Computed values

bare TiN(100), reaction [C2H5O]* + Ru(tmm)(CO)3 → [C2H5O]Ru(tmm)(CO)2* + CO (Ru(tmm)(CO)3 = tricarbonyl(trimethylenemethane)ruthenium) at a full inhibitor layer of ethanol (bound by EtOH → C2H5O* + ½ H2; 6.7 per nm²), less one molecule per cell,, 1.78 nm² cell, gas at 10 Pa | transition-state theory on r2SCAN+rVV10 (remark: not checked against measurements; from a constrained structure, not a true saddle; the final products' energy is unknown; with estimated vibrations) | log10 of the net rate per site in s⁻¹ at 150 °C, ignoring competing reactions -39.9 | log10 of the net rate per site in s⁻¹ at 250 °C, ignoring competing reactions -32.7 | log10 of the net rate per site in s⁻¹ at 350 °C, ignoring competing reactions -27.8
amorphous Si3N4 with 4.3 NH2 and 4.3 NH per nm², reaction C5HF6O2* + H2 → Hhfac + H* at a full inhibitor layer of hexafluoroacetylacetone (enol) (bound by Hhfac + NH2* → C5HO2F6* + NH3; 1.7 per nm²), 1.16 nm² cell, gas at 10 Pa | transition-state theory on rev-vdW-DF2//r2SCAN+rVV10 (remark: r2SCAN+rVV10 missed its lab check on layers' densities and losses; its edge-sharing tetrahedra may be unusually reactive; one patch of a glass that a learned potential made; the slab has a lower form) | log10 of the net rate per site in s⁻¹ at 150 °C, ignoring competing reactions -21.2 | log10 of the net rate per site in s⁻¹ at 250 °C, ignoring competing reactions -16.8 | log10 of the net rate per site in s⁻¹ at 350 °C, ignoring competing reactions -13.8 | log10 of the net rate per site in s⁻¹ at 450 °C, ignoring competing reactions -11.6
a-HfO2 slab with 6.7 surface OH per nm², reaction O-H* + HfCl4 → O-HfCl3* + HCl at a full inhibitor layer of methanesulfonic acid (bound by MeSO3H + OH* → CH3SO3* + H2O; 4.2 per nm²), less one molecule per cell,, A = 1.19 nm², P = 10 Pa | transition-state theory on optB88-vdW//r2SCAN+rVV10 (remark: not checked against measurements; one patch of a glass that a learned potential made; the reference layer relaxed to a lower form; with estimated vibrations) | log10 of the net rate per site in s⁻¹ at 150 °C, ignoring competing reactions 4.1 | log10 of the net rate per site in s⁻¹ at 250 °C, ignoring competing reactions 3.9 | log10 of the net rate per site in s⁻¹ at 350 °C, ignoring competing reactions 3.4
a-Al2O3 slab with 7.2 surface OH per nm², reaction [C2H5O]* + Mo(NtBu)2(NMe2)2 → NMe2* + [C2H5O]Mo(NtBu)2(NMe2) (Mo(NtBu)2(NMe2)2 = bis(tert-butylimido)bis(dimethylamido)molybdenum) at a full inhibitor layer of ethanol (bound by EtOH + OH* → C2H5O* + H2O; 5.4 per nm²), A = 1.11 nm², P = 10 Pa | transition-state theory on rev-vdW-DF2//r2SCAN+rVV10 (remark: not checked against measurements; crowded by its periodic images; from a constrained structure, not a true saddle; in the adsorbed product the ligand only bridges to the surface; one patch of a glass that a learned potential made; the constraint may raise the top; the products lie above the transition state; the slab has a lower form; with estimated vibrations) | log10 of the net rate per site in s⁻¹ at 150 °C, ignoring competing reactions -21.9 | log10 of the net rate per site in s⁻¹ at 250 °C, ignoring competing reactions -18.8 | log10 of the net rate per site in s⁻¹ at 350 °C, ignoring competing reactions -16.7